CaGd3N4 (space group Pm-3m) / r²SCAN / mass density 7.76 g/cm³ / energy above the lowest-energy combination of other phases 72 meV per atom / atomization energy per atom 5.64 eV per atom / DOS(EF) 0.32 per eV per atom
TiTa6CrP8 (space group Cmm2) / PBEsol / mass density 9.96 g/cm³ / energy above the lowest-energy combination of other phases 48 meV per atom / DOS(EF) 0.08 per eV per atom